First-principles data

Compound	Symmetry	Theory	G$_{H}$ [GPa]	Young's modulus (Voigt–Reuss–Hill average) [GPa]	c$_{11}$ [GPa]	c$_{12}$ [GPa]	c$_{13}$ [GPa]	c$_{33}$ [GPa]
Cd$_{2}$Zn$_{3}$SeTe$_{4}$	R3m, No. 160	Stillinger-Weber (force field)	21.77	57.03	83.03	35.95	32.64	81.46